First-principles data

| crystal | system | theory | remark | result |
|---|---|---|---|---|
| amorphous Ga-Zn-O with Ga:Zn = 1:2 | Zn atom (bonded to 4 O; 3.90 Å from the defect) at an O vacancy (charge +2; the missing O was bonded to 1 Ga and 2 Zn; nearest metals Zn at 2.1 Å, Zn at 2.1 Å, Ga at 2.5 Å, Zn at 2.9 Å and Zn at 3.3 Å) | HSE06 on r²SCAN geometries | such values missed their lab check; a learned potential made the glass; includes a lasting rearrangement of the glass | ⁶⁷Zn C_Q -11.6 MHz |
| a-In–Ga–Zn–O with cation ratio In:Ga:Zn = 3:1:1 | In atom (bonded to 5 O at 2.04 to 2.19 Å), defect-free, quenched sample 7 | HSE06 on r²SCAN geometries | such values missed their lab check, which had only other elements; a learned potential made the glass | ¹¹⁵In nuclear quadrupole coupling constant (C_Q) 323 MHz |